Formula, Case, Theory, Remark, Result
"Si(111), with one H on each top Si atom", "F atom (bonded to Si of the surface; one of 2 alike) of reacted ClF3 (split into ClF (with no bond to the surface) and 2 × F (on Si)), coverage 0.87 per nm²", HSE06 ΔSCF on r2SCAN+rVV10 geometries, other products may be lower, F 1s XPS binding energy referred to the vacuum level of the surface before adsorption and calibrated to a single measured peak 690.01 eV
fluorinated monoclinic HfO2(-111) with a surface F density of 18.3 × 10¹⁴ cm⁻², "surface F atom (bonded to 2 Hf; 3.0 Å below the adsorbate-free surface's top heavy atom) beside intact adsorbed acetylacetone (enol), coverage 0.76 per nm²", PBEsol ΔSCF on r2SCAN+rVV10 geometries, "its lab check passed, but had no case like this; the surface is metastable, as it has a lower form; a bond of the surface opens", F 1s XPS binding energy referred to the vacuum level of the surface before adsorption and calibrated to a single measured peak 693.13 eV
dried a-SiO2 slab with a free OH coverage of 1.4 nm⁻² and strained Si exposed at the surface, "F atom (in F2Hf; bonded to Hf; one of 2 alike) of reacted HfF4 (split into F2Hf (on O) and 2 × F (on Si)), coverage 0.69 per nm²", r2SCAN ΔSCF on r2SCAN+rVV10 geometries, "its lab check passed, but had no case like this; one small patch, and a learned potential made the glass; the surface is metastable, as it has a lower form; other products may be lower", F 1s XPS binding energy referred to the vacuum level of the surface before adsorption and calibrated to a single measured peak 690.92 eV
surface-hydroxylated (0001) α-Al2O3 (areal density of bridging OH = 15.3 nm⁻²), "F atom (bonded to Nb; accepting an H bond from O; one of 5 alike) of intact adsorbed NbF5, coverage 0.73 per nm²", HSE06 ΔSCF on r2SCAN+rVV10 geometries, "its lab check passed, but had no case like this; a bond of the surface opens; less sure, as electrons probably drifted into a level that the hole pulls down", F 1s XPS binding energy referred to the vacuum level of the surface before adsorption and calibrated to a single measured peak 690.09 eV
bare amorphous InGaZnO4, "F atom (in a molecule with no bond to the surface; bonded to Cl; 2.0 Å above the adsorbate-free surface's top heavy atom) of intact adsorbed ClF3, coverage 0.86 per nm²", PBEsol ΔSCF on r2SCAN+rVV10 geometries, "its lab check passed, but had no case like this; one small patch, and a learned potential made the glass; partly dissociated, with a bond stretched by over 18%; at best metastable, as a reacted form is lower; less sure, as electrons probably drifted into a level that the hole pulls down; a charge-transfer final state, so the main line may lie higher", F 1s XPS binding energy referred to the vacuum level of the surface before adsorption and calibrated to a single measured peak 690.64 eV
"Mo(110), with half a layer of O in threefold hollows (2×1)", "F atom (bonded to 3 Mo of the surface) of reacted SiF4 (split into F3Si (on O) and F (on Mo)), coverage 0.89 per nm²", r2SCAN ΔSCF on r2SCAN+rVV10 geometries, "its lab check passed, but had no case like this; other products may be lower", "binding energy of the F 1s photoemission line (zero at the Fermi level, calibrated using one measured line) 684.37 eV"
bare Ru(0001), "F atom (bonded to Si; one of 2 alike) of intact adsorbed SiF2, coverage 0.99 per nm²", r2SCAN ΔSCF on r2SCAN+rVV10 geometries, "its lab check passed, but had no case like this", "binding energy of the F 1s photoemission line (zero at the Fermi level, calibrated using one measured line) 685.13 eV"